According to DFT-PBEsol, a 2D sheet of BiSbTe<sub>3</sub> (with +0.8% equibiaxial strain applied in the sheet plane) has a lattice parameter a of 4.315 angstrom and a thickness t measured between outermost atomic centres of 7.362 angstrom.
According to PBE+D3(BJ), rhombohedral SbGaSe<sub>2</sub>Te [#160] has a lattice parameter a of 3.932 angstrom, a lattice constant c of 28.17 angstrom, a ρ of 6.302 g/cc, a mean nearest-neighbour distance of 2.762 angstrom and a mean interlayer d-spacing of 9.389 angstrom.
At the DFT-PBE level, 8H-zinc sulfide shows a lattice parameter a of 3.849 angstrom and a lattice constant c of 25.18 angstrom. As measured, ZnS (P63mc) has a = 3.82, c = 24.96 Å (8H).
At the PBE+D3(BJ) level, the Ta<sub>Hf</sub> defect in trigonal VHfS<sub>4</sub> [#164] (1 out of 4) shows a lattice parameter a of 3.396 angstrom, a lattice constant c of 11.19 angstrom, an average distance from the impurity site to the 6 nearest atoms of 2.457 angstrom and a volumetric strain based on volume per atom of -2.204 %.
At the DFT (LDA) level, the Ru<sub>Co</sub> defect (6-fold site) in cubic Co<sub>7</sub>Ti<sub>4</sub>Ge<sub>6</sub> [#229] (dopant: Ru, 14.3%) shows a lattice parameter a of 7.551 angstrom, an average distance from the impurity site to the 6 nearest atoms of 2.412 angstrom and a volumetric strain based on volume per atom of 2.587 %.
At the DFT-PBEsol level, trigonal Zn<sub>2</sub>CdSeTe<sub>2</sub> [#156] shows a lattice parameter a of 4.273 angstrom, a lattice constant c of 10.56 angstrom, a ρ of 5.742 g/cc, a mean nearest-neighbour distance of 2.568 angstrom and a minimum distance between any two atoms of 2.441 angstrom.
According to DFT-PBEsol, orthorhombic Nb<sub>2</sub>O<sub>5</sub> (niobium pentoxide) [#59] has a lattice parameter a of 3.821 angstrom, a lattice parameter b of 12.89 angstrom and a lattice constant c of 3.952 angstrom.
At the DFT-PBE level, the Sb<sub>Si</sub> defect in MnP-type palladium monosilicide [#62] (1 out of 16) shows a lattice parameter a of 5.697 angstrom, a lattice parameter b of 3.479 angstrom, a lattice constant c of 6.225 angstrom, an average distance from the impurity site to the 8 nearest atoms of 2.743 angstrom and a volumetric strain based on volume per atom of 2.487 %.